Computed values

HSE06 (relaxed in HSE06) gives H_i in a-InGaZnO4 (number of atoms: 168, sample index: 4) (remark: a learned potential made the glass; not checked against measurements; the RPA puts such levels lower in energy) a transition level below conduction band (+1/-1, between each charge's most stable site, counting only the hydride at -1) of -0.86 eV and a transition level below conduction band (+1/-1, between each charge's most stable site) of -0.57 eV.
r2SCAN+rVV10 predicts that Sr3Hf2O7 in the Ruddlesden-Popper structure ((001) film at 0% biaxial strain, space group Cmc21) (remark: not checked against measurements) has an effective coordination number of Hf of 6, a largest displacement of Hf from its ideal site of 0.07 Å and a largest displacement of O from its ideal site of 0.41 Å.
DFT-HSE06 predicts that anion-substituted wurtzite Al0.67Sc0.33N with 2.08 C and 2.08 O atoms per 100 anion sites (fully relaxed Al32Sc16CN46O supercell, one special quasi-random structure) has a longitudinal sound speed along c at open circuit of 8.81 km/s.
CCSD(T)//ωB97X-D3(BJ) gives the gas-phase formation of Zr(C2H5)F3 and Zn(C2H5)F from ZrF4 and Zn(C2H5)2 via ligand exchange (remark: not checked against measurements) a reaction enthalpy at 298 K of 109.2 kJ/mol.
transition-state theory on optB88-vdW//r2SCAN+rVV10 (no better than guessing on published processes) predicts that the initial uptake of bis(tert-butylimido)bis(dimethylamido)molybdenum with no inhibitor on amorphous Si3N4 film surface (4.3 NH2/nm² and 4.3 NH/nm²) against amorphous SiO2 film surface (4.1 OH/nm²) (under 10 Pa of precursor) (remark: r2SCAN+rVV10 missed its lab check on sticking probabilities; first steps on ideal surfaces, not a film's selectivity; one patch of a glass that a learned potential made; the slab has a lower form; this approach missed its lab check on selectivity; uptake on SiO2 may be too high) has a log10 of the uptake rate on Si3N4 over that on SiO2 (150 °C) of -2.8, a log10 of the uptake rate on Si3N4 over that on SiO2 (250 °C) of -4.0 and a log10 of the uptake rate on Si3N4 over that on SiO2 (350 °C) of -4.8.
PBE0-D3(BJ)/SMD//B3LYP-D4 predicts that HF-induced Ge-Ge bond breaking in Ge(GeH3)3-GeH3 (a germanium cluster model) in water (3 more waters included explicitly, 1 mol dm⁻³ etchant, proceeds directly with no adduct) (remark: this method missed its lab check; the change with temperature is unreliable; ωB97M-V's barriers for Ge and SiGe are far above those from measured etch rates) has a log10 of the Eyring rate per bond in s⁻¹ (80 °C, 1 mol/L of etchant) of -15.5.
r2SCAN+rVV10//rev-vdW-DF2 gives the reaction Rh(hfac)* + H* → Rh* + Hhfac* on Rh(211) (Hhfac: hexafluoroacetylacetone (enol), hfac: hexafluoroacetylacetonate) (remark: this method puts whole depositions too far uphill; the slab's lower magnetic state isn't used) a reaction energy (each species adsorbed separately) of 0.19 eV.
r2SCAN+rVV10 gives EtOH adsorbed on a free monolayer of WS2 (not dissociated, surface concentration 0.72E14 cm-2) a deformation energy of the surface of 0.00 eV, a deformation energy of the adsorbate of 0.00 eV, an interaction energy of the deformed adsorbate and surface of -0.29 eV and a nonlocal dispersion term of the adsorption energy of -0.20 eV.